Simulation summary

* rhombohedral Tl2Se3 [No. 166]: r²SCAN+rVV10 mean atomic volume 26 Å³ per atom
* chalcopyrite AuInTe2, compare: mixture: DFT (LDA) V_LDA 31.66 Å³ per atom, E_f (LDA) -0.158 eV atom⁻¹